DFT results

r2SCAN run on La,Ta co-doped antipolar orthorhombic Pbca ZrO2 with 6.25% La and 6.25% Ta on the cation sites, on a (001) polar-phase template at -2% epitaxial strain, in its own energetically favored orientation, one Zr28La2Ta2O64 quasirandom configuration (remark: not checked against measurements) finished: ΔE relative to the polar Pca2_1 film = -36.0 meV per formula unit
LDA run on antipolar orthorhombic (Pbca) HfO2 with Gd on 6.25% of the cation sites and compensating vacancies on 1.56% of the O sites, clamped to the polar phase's (111) plane at 0% biaxial strain, in its own lowest orientation, one quasi-random Hf30Gd2O63 cell (remark: not checked against measurements) finished: ΔE relative to the polar Pca2_1 film = -10.8 meV per formula unit
LDA run on monoclinic (P21/c) Hf0.5Zr0.5O2 with Ba on 3.12% of the cation sites and compensating vacancies on 1.56% of the O sites, clamped to the polar phase's (111) plane at 0% biaxial strain, in its own lowest orientation, one quasi-random Zr16Hf15BaO63 cell (remark: not checked against measurements; the monoclinic phase is strongly distorted) finished: ΔE relative to the polar Pca2_1 film = 77.7 meV per formula unit
LDA run on P42/nmc-phase Hf0.5Zr0.5O2 whose cation sites are 3.12% Sr and whose O sites are 1.56% vacant, the vacancies compensating the dopant, on a (111) polar-phase template at +3% epitaxial strain, in its own energetically favored orientation, one Zr16Hf15SrO63 quasirandom configuration (remark: the same calculation in r2SCAN+rVV10 missed its lab check; the tetragonal cell is distorted, and is tetragonal only on average) finished: ΔE relative to the polar Pca2_1 film = -6.3 meV per formula unit
PBEsol run on P42/nmc-phase Hf0.5Zr0.5O2 whose cation sites are 6.25% Ba and whose O sites are 3.12% vacant, the vacancies compensating the dopant, on a (111) polar-phase template at 0% epitaxial strain, in its own energetically favored orientation, one Hf15Zr15Ba2O62 quasirandom configuration (remark: the same calculation in r2SCAN+rVV10 missed its lab check; the tetragonal cell is distorted, and is tetragonal only on average) finished: ΔE relative to the polar Pca2_1 film = -3.0 meV per formula unit
PBEsol run on P42/nmc-phase Hf0.5Zr0.5O2 whose cation sites are 6.25% Sr and whose O sites are 3.12% vacant, the vacancies compensating the dopant, on a (001) polar-phase template at -2% epitaxial strain, in its own energetically favored orientation, one Hf15Zr15Sr2O62 quasirandom configuration (remark: the same calculation in r2SCAN+rVV10 missed its lab check; the tetragonal cell is distorted, and is tetragonal only on average) finished: ΔE relative to the polar Pca2_1 film = -22.7 meV per formula unit
HSE06 on r2SCAN+rVV10 geometries run on antipolar orthorhombic (Pbca) Hf0.5Zr0.5O2 with Lu on 6.25% of the cation sites and compensating vacancies on 1.56% of the O sites, clamped to the polar phase's (111) plane at 0% biaxial strain, in its own lowest orientation, one quasi-random Hf15Zr15Lu2O63 cell (remark: not checked against measurements) finished: ΔE relative to the polar Pca2_1 film = -7.5 meV per formula unit
r2SCAN+rVV10 run on antipolar orthorhombic (Pbca) HfO2 with Sc on 6.25% of the cation sites and compensating vacancies on 1.56% of the O sites, clamped to the polar phase's (111) plane at +2% biaxial strain, in its own lowest orientation, one quasi-random Hf30Sc2O63 cell (remark: not checked against measurements) finished: ΔE relative to the polar Pca2_1 film = -1.6 meV per formula unit
LDA run on P42/nmc-phase ZrO2 whose cation sites are 12.5% Y and whose O sites are 3.12% vacant, the vacancies compensating the dopant, on a (111) polar-phase template at 0% epitaxial strain, in its own energetically favored orientation, one Zr28Y4O62 quasirandom configuration (remark: the same calculation in r2SCAN+rVV10 missed its lab check; a more distorted form of the stress-free polar phase is lower) finished: ΔE relative to the polar Pca2_1 film = -64.2 meV per formula unit
HSE06 on r2SCAN+rVV10 geometries run on HfO2 with the monoclinic P21/c structure, Lu acceptors on 6.25% of the cation sublattice, O-site vacancies (1.56%) providing charge compensation, on a (111) polar-phase template at +2% epitaxial strain, in its own energetically favored orientation, one Hf30Lu2O63 quasirandom configuration (remark: not checked against measurements) finished: ΔE relative to the polar Pca2_1 film = 2.2 meV per formula unit
HSE06 on r2SCAN+rVV10 geometries run on ZrO2 with the tetragonal P42/nmc structure, εxx = εyy = +2% referred to the polar phase's (011) plane, this phase's own lowest-energy orientation (remark: the same calculation in r2SCAN+rVV10 missed its lab check) finished: ΔE relative to the polar Pca2_1 film = 40.9 meV per formula unit
LDA run on antipolar Pbca phase of ZrO2 with Nd substituted on 6.25% of the cation sites and 1.56% of the O sites vacant for charge compensation, on a (111) polar-phase template at 0% epitaxial strain, in its own energetically favored orientation, one Zr30Nd2O63 quasirandom configuration (remark: not checked against measurements) finished: ΔE relative to the polar Pca2_1 film = -7.4 meV per formula unit
HSE06 on r2SCAN+rVV10 geometries run on Y-Ta co-doped Pbcn HfO2 (6.25 cat.% Y, 6.25 cat.% Ta), on a (001) polar-phase template at -2% epitaxial strain, in its own energetically favored orientation, one Hf28Y2Ta2O64 quasirandom configuration (remark: not checked against measurements) finished: ΔE relative to the polar Pca2_1 film = -48.8 meV per formula unit
HSE06 on r2SCAN+rVV10 geometries run on ZrO2 with the monoclinic P21/c structure, La acceptors on 6.25% of the cation sublattice, O-site vacancies (1.56%) providing charge compensation, on a (111) polar-phase template at +2% epitaxial strain, in its own energetically favored orientation, one Zr30La2O63 quasirandom configuration (remark: not checked against measurements) finished: ΔE relative to the polar Pca2_1 film = -3.6 meV per formula unit
r2SCAN run on antipolar Pbca phase of Hf0.5Zr0.5O2 with Zn substituted on 3.12% of the cation sites and 1.56% of the O sites vacant for charge compensation, on a (111) polar-phase template at -2% epitaxial strain, in its own energetically favored orientation, one Zr16Hf15ZnO63 quasirandom configuration (remark: not checked against measurements) finished: ΔE relative to the polar Pca2_1 film = -16.6 meV per formula unit
PBEsol run on HfO2:La (Pca2₁, 6.25% cation-site substitution, 1.56% of O sites vacant for charge balance), on a (001) polar-phase template at -2% epitaxial strain, in its own energetically favored orientation, one Hf30La2O63 quasirandom configuration (remark: not checked against measurements) finished: ΔE relative to the polar Pca2_1 film = -22.4 meV per formula unit
PBEsol run on Hf0.5Zr0.5O2 with the monoclinic P21/c structure, Mg acceptors on 3.12% of the cation sublattice, O-site vacancies (1.56%) providing charge compensation, on a (001) polar-phase template at +3% epitaxial strain, in its own energetically favored orientation, one Zr16Hf15MgO63 quasirandom configuration (remark: not checked against measurements) finished: ΔE relative to the polar Pca2_1 film = -116.3 meV per formula unit
r2SCAN+rVV10 run on HfO2:Mg (Pca2₁, 6.25% cation-site substitution, 3.12% of O sites vacant for charge balance), on a (111) polar-phase template at 0% epitaxial strain, in its own energetically favored orientation, one Hf30Mg2O62 quasirandom configuration (remark: not checked against measurements) finished: ΔE relative to the polar Pca2_1 film = 0.0 meV per formula unit
r2SCAN+rVV10 run on antipolar o-ZrO2 (Pbca) with uncompensated V_O on 3.12% of O sites, constrained to polar-phase (111) (ε_biaxial = -2%), own most stable orientation, Zr32O62 per cell (remark: not checked against measurements) finished: ΔE relative to the polar Pca2_1 film = -24.0 meV per formula unit
PBEsol run on P42/nmc-phase ZrO2 whose cation sites are 12.5% Al and whose O sites are 3.12% vacant, the vacancies compensating the dopant, on a (001) polar-phase template at -2% epitaxial strain, in its own energetically favored orientation, one Zr28Al4O62 quasirandom configuration (remark: the same calculation in r2SCAN+rVV10 missed its lab check; the polar phase is strongly distorted; the tetragonal cell is distorted, and is tetragonal only on average) finished: ΔE relative to the polar Pca2_1 film = -32.2 meV per formula unit
r2SCAN+rVV10 run on tetragonal (P42/nmc) HfO2 with Ba on 6.25% of the cation sites and compensating vacancies on 3.12% of the O sites, clamped to the polar phase's (111) plane at 0% biaxial strain, in its own lowest orientation, one quasi-random Hf30Ba2O62 cell (remark: this method missed its lab check; the tetragonal cell is distorted, and is tetragonal only on average) finished: ΔE relative to the polar Pca2_1 film = 8.4 meV per formula unit
r2SCAN run on HfO2:Ti (12.5 cat%) in the monoclinic P21/c phase, on a (111) polar-phase template at +2% epitaxial strain, in its own energetically favored orientation, one Hf28Ti4O64 quasirandom configuration (remark: not checked against measurements) finished: ΔE relative to the polar Pca2_1 film = -15.3 meV per formula unit
PBEsol run on La,Nb-codoped polar orthorhombic HfO2 (Pca2₁) with 6.25% La and 6.25% Nb on the cation sites, on a (001) polar-phase template at +2% epitaxial strain, in its own energetically favored orientation, one Hf28La2Nb2O64 quasirandom configuration (remark: not checked against measurements) finished: ΔE relative to the polar Pca2_1 film = -10.5 meV per formula unit
PBEsol run on ZrO2 with the monoclinic P21/c structure, Zn acceptors on 3.12% of the cation sublattice, O-site vacancies (1.56%) providing charge compensation, on a (001) polar-phase template at +2% epitaxial strain, in its own energetically favored orientation, one Zr31ZnO63 quasirandom configuration (remark: not checked against measurements) finished: ΔE relative to the polar Pca2_1 film = -81.2 meV per formula unit
r2SCAN+rVV10 run on tetragonal (P42/nmc) Hf0.5Zr0.5O2 with uncompensated vacancies on 3.12% of the O sites, clamped to the polar phase's (111) plane at 0% biaxial strain, in its own lowest orientation, one quasi-random Hf16Zr16O62 cell (remark: this method missed its lab check) finished: ΔE relative to the polar Pca2_1 film = 44.0 meV per formula unit
r2SCAN+rVV10 run on monoclinic Hf0.5Zr0.5O2 (P21/c), on a (101) polar-phase template at -2% epitaxial strain, in its own energetically favored orientation, one Hf16Zr16O64 quasirandom configuration (remark: not checked against measurements; the monoclinic phase is strongly distorted) finished: ΔE relative to the polar Pca2_1 film = 29.3 meV per formula unit
HSE06 on r2SCAN+rVV10 geometries run on monoclinic Hf0.5Zr0.5O2, space group P21/c, with Y on 6.25% and Ta on 6.25% of cation sites, on a (001) polar-phase template at +2% epitaxial strain, in its own energetically favored orientation, one Hf14Zr14Y2Ta2O64 quasirandom configuration (remark: not checked against measurements) finished: ΔE relative to the polar Pca2_1 film = -90.6 meV per formula unit
LDA run on HfO2:Be (Pca2₁, 3.12% cation-site substitution, 1.56% of O sites vacant for charge balance), on a (111) polar-phase template at 0% epitaxial strain, in its own energetically favored orientation, one Hf31BeO63 quasirandom configuration (remark: not checked against measurements) finished: ΔE relative to the polar Pca2_1 film = 0.0 meV per formula unit